According to HSE06, Al4N3P (P3m1) has a calculated energy band gap of 0.0 eV.
At the revPBE0 level, ordered In0.5Al0.5N (I-42d) (uniaxial [001] strain of -1%) shows a calculated energy band gap of 3.2 eV. Measurements on In0.5Al0.5N (alloy, wurtzite, P63mc) find an optical gap of 2.56 eV (film, sputtered on sapphire, degenerate n-type 10^20-10^21 cm-3, Burstein-Moss shifted).